When Fe3B4 (0 1 0) (Immm) (7.4 Å thin film) is calculated with GGA-PBEsol, the computed band gap is 0.00 eV.
When SrMg2Bi2 (1 0 0) (C2/m) (9.8 Å thin film) is calculated with HISS, the computed band gap is 0.00 eV.
When the (001) surface of MgTi4N5 (Immm) (22.4 Å film) is calculated with HSE06, the computed band gap is 0.00 eV.
When CsAuSe2S (0 0 1) (C2/c) (7.0 Å thin film) is calculated with r²SCAN, the computed band gap is 1.92 eV.